1. PrAgPb in P63mc, No. 186: DFT (r2SCAN) formation energy from the elements -0.58 eV/atom
2. GdCo9Si4 in I4/mcm, No. 140: DFT (r2SCAN) logarithmic derivative of the magnetic moment with respect to volume 0.53, bulk modulus (K) 198 GPa